Simulation summary

## AgInSeTe in Cc
r2SCAN results
m$_{e}$*: 0.06 m₀

## GeSi$_{6}$C$_{7}$ in I$\bar{4}$m2
mBJ results
remark: doubtful
m$_{e}$*: 0.35 m₀

## CaMgS$_{2}$O$_{8}$ in R$\bar{3}$
r2SCAN results
m$_{e}$*: 1.73 m₀

## Rb$_{3}$AuBr$_{2}$ in Immm
PBEsol results
remark: doubtful
m$_{e}$*: 0.63 m₀

## K$_{2}$AgLiTeSe in I2$_{1}$2$_{1}$2$_{1}$
HSE06 results
m$_{e}$*: 0.20 m₀

## KLiZnSe$_{2}$ in I$\bar{4}$m2
r2SCAN results
m$_{e}$*: 0.22 m₀

## Ag4HF3 in Pm-3m
MN15-L results
m$_{e}$*: 0.49 m₀

## BaCaSn$_{2}$O$_{6}$ in Imm2
r2SCAN results
m$_{e}$*: 0.33 m₀

## Rb$_{2}$PdTeSe in Imm2
r2SCAN+D3(BJ)-ATM results
m$_{e}$*: 0.54 m₀

## CsRbAu2O4 in Amm2
r2SCAN results
m$_{e}$*: 1.76 m₀

## HfZrSnS$_{6}$ in R3
HSE06+D3(BJ) results
m$_{e}$*: 0.53 m₀

## CsRbPb2Br6 in Pmn21
optB86b-vdW results
m$_{e}$*: 0.65 m₀